Simulation summary

Within TASK, interstitial H near the interface of amorphous SiO2 on amorphous InGaZnO4 (5.7 Å into the amorphous SiO2 from interface 1, bonded to 1 O at charge +1, bonded to 1 Si at charge -1) (remark: one site in one model; shallow levels aren't counted; its depth differs with its charge) is found to have a stable charge state across the a-InGaZnO4 band gap of 1 e.
Within HISS, defect complex of an oxygen vacancy and an added chlorine atom near the a-Al2O3/a-InGaZnO4 heterointerface (2.4 Å deep in a-InGaZnO4, measured from interface 1) (remark: one site in one model; shallow levels aren't counted) is found to have a stable charge state across the a-InGaZnO4 band gap of 1 e.